compound	symmetry	system	functional	lattice parameter a [Å]	lattice parameter c [Å]	mass density [g/cm³]	mean nearest-neighbor separation [Å]	shortest bond length from Se to its first coordination sphere [Å]	maximum distance from Se to its first-shell neighbors [Å]
Sn3S5Se	P3m1	+1.5% uniaxial strain along [0001]	PBE+D3(BJ)	3.688	17.73	4.734	2.599	2.684	2.684